First-principles data

r2SCAN run on Ir2CoAl4 (R-3m), (0001) surface, 19.9 Å film finished: mean density of states in a window of roughly ±0.2 eV centred on E_F = 0.502 states/eV per atom
AM05 run on Cu2 Ge3 Sr3 (No. 63), (110) face, t_film = 7.9 Å finished: mean density of states in a window of roughly ±0.2 eV centred on E_F = 0.760 states/eV per atom
HSEsol run on Hf2 Ni1 Si2 (No. 12) finished: mean density of states in a window of roughly ±0.2 eV centred on E_F = 0.399 states/eV per atom
HSE06 run on Au4 Hf1 Mg3 (No. 123) finished: mean density of states in a window of roughly ±0.2 eV centred on E_F = 0.369 states/eV per atom
r2SCAN run on Y2Sb (P4/nmm) finished: mean density of states in a window of roughly ±0.2 eV centred on E_F = 0.740 states/eV per atom
HSEsol run on In1 Ti1 (No. 51) finished: mean density of states in a window of roughly ±0.2 eV centred on E_F = 0.673 states/eV per atom
LDA run on Au2 Mg1 Sc3 (No. 123) finished: mean density of states in a window of roughly ±0.2 eV centred on E_F = 1.029 states/eV per atom
r2SCAN run on Zr4TiZn (P4/mmm), (110) surface, 4.4 Å film finished: mean density of states in a window of roughly ±0.2 eV centred on E_F = 1.179 states/eV per atom
PBEsol run on Ga3 Ge2 Sc3 Zn1 (No. 189), (10-10) face, t_film = 11.8 Å finished: mean density of states in a window of roughly ±0.2 eV centred on E_F = 0.433 states/eV per atom
HSE06 run on N1 Rh1 Zr3 (No. 63), (110) face, t_film = 6.2 Å finished: mean density of states in a window of roughly ±0.2 eV centred on E_F = 0.335 states/eV per atom
PBEsol run on Ta10 W1 (No. 12), (100) face, t_film = 17.5 Å finished: mean density of states in a window of roughly ±0.2 eV centred on E_F = 1.131 states/eV per atom
LDA run on Ca1 Cu4 Mg2 (No. 139), (100) face, t_film = 16.4 Å finished: mean density of states in a window of roughly ±0.2 eV centred on E_F = 0.386 states/eV per atom
OFR2 run on ScZrP2 (P4/mmm) finished: mean density of states in a window of roughly ±0.2 eV centred on E_F = 0.351 states/eV per atom, avg. Fermi velocity v_F = 7.008 10⁵ m/s
HSE06 run on Rh4Co (I4/m), (110) surface, 4.2 Å film finished: mean density of states in a window of roughly ±0.2 eV centred on E_F = 0.482 states/eV per atom, spin polarisation near the Fermi level = -48.31 %, largest single-site spin moment (m_max) = 2.454 μ_B
HSE06 run on Hf1 Ir5 Ta4 (No. 123), (110) face, t_film = 6.1 Å finished: mean density of states in a window of roughly ±0.2 eV centred on E_F = 0.626 states/eV per atom
HSE06 run on Cu1 Hf1 Ir1 Sc1 (No. 216), (110) face, t_film = 11.4 Å finished: mean density of states in a window of roughly ±0.2 eV centred on E_F = 0.533 states/eV per atom
HSE06 run on Mo3 Ta2 (No. 123), (110) face, t_film = 6.7 Å finished: mean density of states in a window of roughly ±0.2 eV centred on E_F = 0.787 states/eV per atom
SG4 run on Pt2Sn3 (R-3c), (10-11) surface, 8.3 Å film (remark: doubtful) finished: mean density of states in a window of roughly ±0.2 eV centred on E_F = 0.505 states/eV per atom
r2SCAN run on Ag1 Au5 Pd6 (No. 10), (001) face, t_film = 6.9 Å finished: mean density of states in a window of roughly ±0.2 eV centred on E_F = 0.710 states/eV per atom
BLYP run on Ag1 Ba1 F6 (No. 166) finished: mean density of states in a window of roughly ±0.2 eV centred on E_F = 0.690 states/eV per atom, shear modulus (VRH average) = 12.62 GPa, Hill-averaged Young's modulus = 34.78 GPa, elastic constant C11 = 60.83 GPa, elastic constant C12 = 40.06 GPa, elastic constant C13 = 30.34 GPa
HSE06 run on IrRh4In5 (P4/mmm), (110) surface, 8.8 Å film finished: mean density of states in a window of roughly ±0.2 eV centred on E_F = 0.324 states/eV per atom
LDA run on Co2 Ni1 Se4 (No. 12) finished: mean density of states in a window of roughly ±0.2 eV centred on E_F = 0.712 states/eV per atom
r2SCAN run on Au1 In1 Pd4 (No. 12), (010) face, t_film = 3.9 Å finished: mean density of states in a window of roughly ±0.2 eV centred on E_F = 0.691 states/eV per atom
r2SCAN run on CrNi5Zn4 (P4/mmm), (110) surface, 5.5 Å film (remark: doubtful: the cells may be in different spin or electronic states, so their differences needn't come from the stated change) finished: mean density of states in a window of roughly ±0.2 eV centred on E_F = 0.558 states/eV per atom
PBEsol run on Fe2 In1 Nb1 (No. 225), (110) face, t_film = 4.3 Å finished: mean density of states in a window of roughly ±0.2 eV centred on E_F = 1.204 states/eV per atom, spin polarisation near the Fermi level = -39.42 %, largest single-site spin moment (m_max) = 1.166 μ_B
BLYP run on Al2 Au1 Cu3 (No. 141), (001) face, t_film = 11.5 Å (remark: doubtful) finished: mean density of states in a window of roughly ±0.2 eV centred on E_F = 0.377 states/eV per atom
HSE06 run on Rh2 Ta1 (No. 63), (010) face, t_film = 11.9 Å finished: mean density of states in a window of roughly ±0.2 eV centred on E_F = 0.511 states/eV per atom
r2SCAN run on Al3 Zn4 (No. 176), (0001) face, t_film = 9.2 Å finished: mean density of states in a window of roughly ±0.2 eV centred on E_F = 0.333 states/eV per atom
PBEsol run on Ag6 Al1, film with its surfaces parallel to the (101) planes, approx. thickness: 9 Å, orientation: {771} (parent cubic basis), substitution: Cu for outermost Ag (remark: doubtful) finished: mean density of states in a window of roughly ±0.2 eV centred on E_F = 0.302 states/eV per atom
r2SCAN+rVV10 run on V-phase Sc2AlSi2 finished: mean density of states in a window of roughly ±0.2 eV centred on E_F = 0.301 states/eV per atom
HSE06 run on Mg2Y3Au2AgIn (Amm2), (110) surface, 5.8 Å film finished: mean density of states in a window of roughly ±0.2 eV centred on E_F = 0.649 states/eV per atom
r2SCAN+SOC run on Ta4 W1 (No. 87), (100) face, t_film = 7.3 Å finished: mean density of states in a window of roughly ±0.2 eV centred on E_F = 0.934 states/eV per atom